DFT results

cubic TaAlCu₄ in F4̄3m, No. 216; PET-OMat-S (machine-learned potential); lowest zone-center optical phonon frequency (negative if imaginary): 63.93 cm-1
W4CuGa in I422; DFT (LDA); lowest zone-center optical phonon frequency (negative if imaginary): 82.81 cm-1
RbK3N4F2 in Cm, at 5 GPa; DFT-r2SCAN; lowest zone-center optical phonon frequency (negative if imaginary): 83.72 cm-1
orthorhombic K₂Li₂TiSe₄ in C222, No. 21, +2.25% shear strain between [100] and [001]; DFT-r2SCAN; lowest zone-center optical phonon frequency (negative if imaginary): 30.41 cm-1; average ε∞: 4.005; polarization-averaged long-wavelength refractive index: 2.001